DFT results

At the SCAN level, Sn2SeTe (Pmmn) (on the lattice of Pb2SeTe) shows a density of states within about 0.2 eV of the Fermi level of 0.075 states/eV per atom.